{"compound": "amorphous In-Ga-Zn oxide (In:Ga:Zn = 3:2:1)", "system": "Zn atom (bonded to 4 O at 1.89 to 2.21 Å), defect-free, quenched sample 3", "method": "r2SCAN with semicore states", "remark": "such values missed their lab check; a learned potential made the glass", "⁶⁷Zn quadrupolar coupling constant C_Q [MHz]": 46.6}
{"compound": "aminated monoclinic HfO2(001), with 3.8 bridging NH2 and 3.8 bridging OH per nm²", "system": "band of the rock of CH3 bonded to Si (mixed with the antisymmetric Si-C stretch of CH3 bonded to Si; the 2nd highest in wavenumber of 3 such; 2 modes per cell) at the reacting site after the step N-H* + SiMe3(NMe2) → N-SiMe3* + HNMe2, 1.1 nm² cell", "method": "rev-vdW-DF2", "remark": "not checked against measurements; the product may have lower forms", "per-cell infrared absorption intensity for light polarized normal to the surface [km/mol]": 1.1}
{"compound": "Cl on O's site in amorphous In-Ga oxide (In:Ga = 1:1)", "system": "at an O site originally bonded to Ga at 1.85 Å, Ga at 1.88 Å, Ga at 2.04 Å", "method": "DD-PBE0", "remark": "a learned potential made the glass; not checked against measurements; one site in one model", "Fermi level, counted upwards from the conduction band minimum, at which the ion takes two electrons and parts into a neutral O vacancy and a distant ion (charge +1) [eV]": 0.20}
{"compound": "hafnon (hafnium silicate)", "system": "vanadium incorporated on the Hf sublattice, charge 0, spin 1/2, about D2d symmetry, nucleus: O with 1 Si at 1.63 Å and 2 Hf at 2.12 to 2.26 Å, 4.33 Å from the atom with the most spin, mean of 8 alike", "method": "hybrid DFT (HSE06)", "remark": "the sign means little, as η is near 1", "quadrupolar coupling constant χ of oxygen-17 [MHz]": -2.90, "asymmetry of the EFG tensor": 0.91}
{"compound": "diffusion of the pair of substitutional Cl and a vacancy on Ru sites along the Σ7 (321)[-111] symmetric tilt grain boundary in CsCl-type RuAl", "method": "DFT (PBEsol)", "remark": "not checked against measurements", "defect segregation energy with respect to bulk RuAl (negative = bound) [eV]": -2.18}
{"compound": "zinc oxide", "system": "N incorporated on the O sublattice complexed with Li incorporated on the Zn sublattice, charge -1, spin 1/2, about C3v symmetry, nucleus: O with 4 Zn at 1.96 to 2.02 Å, 3.07 Å from the atom with the most spin, mean of 3 alike", "method": "PBEsol on HSE06 geometries", "isotropic ¹⁷O HFCC [MHz]": -11.9, "anisotropic ¹⁷O hyperfine coupling constant b (A∥ = a + 2b) [MHz]": -5.52, "quadrupolar coupling constant χ of oxygen-17 [MHz]": 0.30, "site spin magnetisation (Voronoi-cell integration) [electrons]": 0.032}
{"compound": "HCHO* → CH2* + O* step on the (101) face of Al/Cu-terminated θ-CuAl2", "method": "r2SCAN+rVV10//rev-vdW-DF2", "remark": "the same calculation in rev-vdW-DF2 missed its lab check", "intrinsic activation energy of the surface step, from the adsorbed reactant [eV]": 0.67, "energy of the activated complex relative to the reactant in the gas phase [eV]": -1.14}
{"compound": "gallium nitride", "system": "N vacancy defect complexed with Mg incorporated on the Ga sublattice, net spin 1 μB at charge +1 and 0 μB at charge 0", "method": "DD-r2SCAN", "remark": "one charge is never the lowest (negative U); such values missed their lab check", "vertical emission energy for recombination of a conduction band electron with the defect in charge state +1 [eV]": 1.64, "vertical excitation energy from the defect level to the CBM, initial charge state 0 [eV]": 3.51, "vertical emission energy for radiative hole capture at charge state 0 [eV]": 0.18, "vertical photoionization energy for hole emission from charge state +1 [eV]": 2.05}
{"compound": "ordered Ga0.5Al0.5Sb", "space_group": "P-4m2, tetragonal", "system": "Ag interstitial, an ordered alloy", "method": "DD-RSH-CAM", "remark": "a lower state may be missing; a further charge may be stable; this method missed its lab check", "maximum stable charge state [e]": 1}
{"compound": "clean GaN(10-10), with one Si atom in the nearest like top site that isn't bonded to the site", "system": "reaction NH3(g) → NH2* + H* (dissociative adsorption; NH2 goes to the Ga atom and H to the N atom) at two bonded surface atoms (bare Ga and bare N), 1.32 nm² cell", "method": "HSE06-D3(BJ)//r2SCAN+rVV10", "remark": "r2SCAN+rVV10 missed its lab check on barriers", "transition state energy with respect to the isolated reactants [eV]": -0.86, "reverse activation energy [eV]": 1.27}
{"compound": "4H-silicon carbide", "system": "vanadium incorporated on the Si sublattice complexed with a Si-on-C antisite, 4H polytype, charge +2, spin 1/2, on the hexagonal site of C and the hexagonal site of Si, about Cs symmetry, nucleus: C with 4 Si at 1.84 to 1.89 Å, 3.68 Å from the atom with the most spin, mean of 2 alike", "method": "DD-PBE0 on HSE06 geometries", "¹³C Fermi contact term a [MHz]": 4.67, "¹³C anisotropic hyperfine parameter b (A∥ = a + 2b) [MHz]": 0.82, "site spin magnetisation (Voronoi-cell integration) [electrons]": 0.004}
{"compound": "loss of one O atom from adsorbed MoO(CH2CHCH2) to the Mo(111) surface, leaving Mo(CH2CHCH2)* and O*", "method": "RPBE//rev-vdW-DF2", "remark": "this method puts whole depositions too far uphill", "reaction energy at infinite separation of the adsorbed species [eV]": 0.05}
{"compound": "monoclinic (P21/c) ZrO2 with uncompensated vacancies on 1.56% of the O sites", "system": "clamped to the polar phase's (001) plane at +2% biaxial strain, in its own lowest orientation, Zr32O63 cell", "method": "DFT (PBEsol)", "remark": "not checked against measurements", "relative energy (polar Pca2_1 film = 0) [meV per formula unit]": -76.2}
{"compound": "amorphous InGaZnO_x (In/Ga/Zn molar ratio 10/1/1)", "system": "O atom (neighbours Ga at 2.00 Å (which has 5 O), In at 2.09 Å (5 O), In at 2.15 Å (5 O), In at 2.36 Å (6 O)), defect-free, quenched sample 6, 1 eV broadening, energy scale calibrated to ZnO's measured peak", "method": "LAK with a full core hole on r2SCAN geometries", "remark": "such values missed their lab check; a learned potential made the glass", "O K-edge absorption onset at a cross section of 0.25 Mb [eV]": 531.43, "center of mass of the O K-edge XAS spectrum between 528 and 548 eV [eV]": 538.49, "O K-edge XANES peak energy (peak 1 of 2) [eV]": 533.6, "energy of the 2nd of 2 maxima in the oxygen K-edge X-ray absorption spectrum [eV]": 538.7}
{"compound": "reaction Co(iPr-amd)2* + O* → Co(CH3CH(CH2)NC(CH3)NCH(CH3)CH3)(iPr-amd)* + OH* on Co(0001)", "system": "iPr-amd: N,N'-diisopropylacetamidinate", "method": "harmonic transition-state theory on r2SCAN+rVV10//rev-vdW-DF2", "remark": "the same calculation in rev-vdW-DF2 missed its lab check on barriers; its magnetic state may differ from rev-vdW-DF2's", "log10 of the forward rate constant in site⁻¹ s⁻¹ at 200 °C and unit coverages": 4.4, "log10 of the forward rate constant in site⁻¹ s⁻¹ at 300 °C and unit coverages": 5.9, "log10 of the forward rate constant in site⁻¹ s⁻¹ at 400 °C and unit coverages": 6.9, "log10 of the reverse reaction rate per site in s⁻¹ at unit coverages and 300 °C": 2.7}
{"compound": "initially clean monoclinic WO3(001) with 2.8 HF per nm² adsorbed", "system": "1.08 nm² cell", "method": "r2SCAN+rVV10", "⟨q_Bader⟩, added F, CN_W = 1 [e]": -0.66, "mean F-W bond length for added fluorine bonded to 1 W [Å]": 1.917}
{"compound": "aqueous cleavage of the Si-Sb bond of SiH2(OH)-SbH2 (a cluster model of antimony-doped silicon) by F⁻ with NH4⁺", "system": "3 further explicit waters, etchant at 1 mol/L, its parts already together, associative path", "method": "PBE0-D3(BJ)/SMD//B3LYP-D4", "remark": "this method missed its lab check; in ωB97M-V/SMD it lies below a neighboring minimum, so is no barrier from that side", "free energy of the second transition state (Si–Sb bond breaking) relative to the isolated reactants at 25 °C [kJ/mol]": 21.6}
{"compound": "first transition state in the aqueous cleavage of the Si-O bond of Si(OH)3-OB(OH)2 (a cluster model of borosilicate glass) by HF2⁻ with NH4⁺", "system": "3 further explicit waters, etchant at 1 mol/L, its parts already together, associative path; at this point: Si-F forms", "method": "ωB97M-V/SMD//B3LYP-D4", "WBI(Si–O_leaving)": 0.62, "partial charge on the central Si from IAO population analysis [e]": 1.92, "intrinsic atomic orbital (IAO) charge of the departing oxygen [e]": -0.89, "Wiberg index for the partially formed Si-F bond": 0.22}
{"compound": "zinc-blende Ge0.5Si0.5", "system": "Br incorporated on the Ge sublattice, ordered model, charge +1", "method": "r2SCAN + T-matrix", "remark": "not checked against measurements; rough, as its electronic state depends on the k-points; the real, disordered material conducts heat much less well; rough, as an atom is too loosely held to be harmonic", "ν_res, lowest resonant scattering frequency of phonons, sharp or broad, from phase shifts [THz]": 1.6}
{"compound": "aluminum nitride", "system": "Mo incorporated on the Al sublattice, charge 0, spin 1/2, about Cs symmetry, nucleus: Al with 4 N at 1.87 to 1.91 Å, 3.3 Å from the atom with the most spin, mean of 2 alike", "method": "hybrid DFT (HSE06)", "remark": "the ground state is unsure; the isotropic part lacks core polarization", "²⁷Al isotropic hyperfine coupling constant [MHz]": 6.65, "²⁷Al dipolar hyperfine coupling b (A∥ = a_iso + 2b) [MHz]": 0.90}
{"compound": "hydroxylated β-Ga2O3(010) (5.8 terminal OH/nm², 5.8 bridging OH/nm²)", "system": "F atom (bonded to Mo; F-Mo 1.86 Å) of intact adsorbed MoF6, coverage 0.73 per nm²", "method": "HSE06 ΔSCF on r2SCAN+rVV10 geometries", "remark": "not checked against measurements; at best metastable, as a reacted form is lower; a bond of the surface opens; less sure, as electrons probably drifted into a level that the hole pulls down", "F 1s core-electron binding energy shift (ΔCEBE) relative to F bound to Mo in an isolated MoF6 molecule [eV]": -3.00}
{"compound": "N-terminated ε-TaN(10-11) with Zn in place of one N atom 0.8 Å below the surface", "system": "Zn relaxes off the site", "method": "RPBE on rescaled rev-vdW-DF2 geometries", "remark": "the same calculation in rev-vdW-DF2 missed its lab check on pure metals", "E_sub(Zn_N), references solid Zn and gaseous NH3 − 3/2 H2 [eV]": 1.05, "energy change on moving the impurity to this site from an equivalent site 4.8 Å below the surface [eV]": -5.78}
{"compound": "Q³ α-cristobalite SiO2(101) surface (4.9 SiOH nm⁻²)", "system": "loss peak (mostly the O-H stretch of hydrogen-bonded OH bonded to Si) in the infrared difference spectrum (after less before, reacting groups only, field normal to the surface, 20 cm-1 line width) of the step Y-O-H* + HfCl4 → Y-O-HfCl3* + HCl (earlier: YCp3 binds at O-H and loses Cp as CpH, then H2O replaces the grafted group's Cp with OH, releasing CpH (twice)), 1.6 nm² cell", "method": "r2SCAN+rVV10", "remark": "not checked against measurements; one OH had gained or lost an atom beforehand, which the equation doesn't show; noisy force constants; the product may have lower forms", "IR intensity loss per cell (equivalent single line of the same peak height) [km/mol]": 130}
{"compound": "α-Al2O3(0001) (hydroxylated, bridging OH: 15.3 nm⁻²)", "system": "band of the bend of OH bonded to two Al and Hf (the higher in wavenumber of 2 such; one mode per cell) at the reacting site after the step O-H* + O-Hf(OH)3* → (O)2Hf(OH)2* + H2O (earlier: HfCl4 binds at O-H and loses Cl as HCl, then H2O replaces the grafted group's Cl with OH, releasing HCl (three times)), 1.4 nm² cell", "method": "r2SCAN+rVV10", "remark": "not checked against measurements; the product may have lower forms", "per-cell infrared absorption intensity for light polarized normal to the surface [km/mol]": 34}